First-principles data

At the r²SCAN level, Pb4SSe3 (P4/mmm) shows a lattice parameter a of 4.332 Å and a c-axis lattice parameter of 12.28 Å.
At the PBE+D3(BJ) level, TiSnSe4 (P2/m) shows a lattice parameter a of 5.796 Å, a cell length b of 3.655 Å and a c-axis lattice parameter of 6.581 Å.
According to GGA-PBEsol, CuCr2Se4 (I4_1/amd) has a lattice parameter a of 7.223 Å and a c-axis lattice parameter of 10.21 Å.
According to GGA-PBE, Ta4NbC5 (C2/m) has a lattice parameter a of 10.51 Å, a cell length b of 3.168 Å and a c-axis lattice parameter of 7.762 Å.